Calculated properties

## cubic Sc2O3 [Ia-3], Al on Sc's site, charge -1, C1 but nearly S6 symmetry, atom: the defect's Al, with 6 O as neighbours
r2SCAN results
on-site IFC along the stiffest principal axis (rest of the lattice fixed): 16.9 eV/Å²
second-largest eigenvalue of the single-atom Hessian (all other atoms frozen): 13.8 eV/Å²
self-force constant along the softest principal axis with the rest of the lattice frozen: 11.3 eV/Å²

## an O vacancy near the interface of amorphous SiO2 on β-Ga2O3(-201), 5.1 Å into the amorphous SiO2 from interface 1, total charge 0, reaction: Si-Si + a free H atom → Si• + H-Si, or a bridge of H
r2SCAN results
remark: one path at one site in one model; the start is hardly a minimum; not checked against measurements
Ea,fwd: 0.02 eV
ΔE = E_final − E_initial: -1.28 eV